{"formula": "LaFeSe3", "sg": "No. 221", "xc": "PBE", "crystal density [g/cm^3]": 6.307, "average nearest-neighbor distance [angstrom]": 2.623, "cell parameter a [angstrom]": 4.844, "average distance from the Se site to its 2 nearest neighbors [angstrom]": 2.422}
{"formula": "Cu2YGaS4", "sg": "No. 82", "xc": "SevenNet-l3i5 (machine-learned potential)", "VRH shear modulus G [GPa]": 13.00, "modulus of elasticity (Hill average) [GPa]": 36.51, "single-crystal elastic constant C11 [GPa]": 72.79, "single-crystal elastic constant C12 [GPa]": 57.19, "single-crystal elastic constant C13 [GPa]": 58.24, "single-crystal elastic constant C33 [GPa]": 78.81}
{"formula": "Dy2MnFe4Ge8", "sg": "P-3m1", "xc": "PBE", "cell parameter a [angstrom]": 4.051, "c lattice constant [angstrom]": 16.70}
{"formula": "Sn4C3Ge", "sg": "Amm2", "xc": "MACE-MPA-0 (machine-learned potential)", "bulk modulus [GPa]": 114}
{"formula": "cubic cesium lead bromide", "sg": "No. 221", "case": "+3.6% shear, axes [110] and [001]", "xc": "PET-OMAD-S (machine-learned potential)", "remark": "without LO-TO splitting", "highest phonon wavenumber at q = 0 (without LO–TO splitting) [cm⁻¹]": 98}
{"formula": "ordered Sn0.7Si0.3", "sg": "No. 44", "xc": "vdW-DF", "volume [A^3/atom]": 27.7}
{"formula": "Zr3SnO8", "sg": "No. 221", "xc": "PBEsol", "crystal density [g/cm^3]": 6.654, "average nearest-neighbor distance [angstrom]": 2.191, "cell parameter a [angstrom]": 5.064, "average distance from the Sn site to its 8 nearest neighbors [angstrom]": 2.191}
{"formula": "Mg4SSeTe2", "sg": "No. 160", "xc": "MACE-MPA-0 (machine-learned potential)", "single-crystal elastic constant C44 [GPa]": 12.79, "Poisson's ratio (Voigt–Reuss–Hill average)": 0.346, "aggregate compressional wave velocity V_P [km/s]": 4.534, "isotropic aggregate V_S [km/s]": 2.200, "θ_D from elastic constants [K]": 237.8}
{"formula": "NiCd3", "sg": "Pm-3m", "xc": "PBEsol", "volume [A^3/atom]": 17.1}
{"formula": "HfTaNbC3", "sg": "No. 156", "case": "-3% axial strain in the [0001] direction", "xc": "rev-vdW-DF2", "calculated bandgap [eV]": 0.00}
{"formula": "LaGaCuS4", "sg": "No. 107", "case": "under 15 GPa", "xc": "PBE", "calculated bandgap [eV]": 0.00}
{"formula": "ordered Ge0.125Si0.875", "sg": "No. 6", "xc": "r2SCAN", "enthalpy of formation [eV atom⁻¹]": 0.02}